Calculated properties

## 4H-carborundum (#186), aluminum–scandium defect pair (AlSi–ScSi), 4H polytype, charge -1, spin 1/2, on the hexagonal site of Si and the quasi-cubic site of Si, about Cs symmetry, nucleus: Si with 4 C at 1.85 to 1.91 Å, 3.36 Å from the atom with the most spin, mean of 2 alike
DFT-HSE06 results
remark: the isotropic part lacks core polarization
²⁹Si A-tensor principal component of least magnitude: 0.57 MHz
²⁹Si hyperfine parameter A<sub>2</sub> (principal values ordered by magnitude): 1.57 MHz
largest-magnitude principal value of the ²⁹Si hyperfine tensor: 1.91 MHz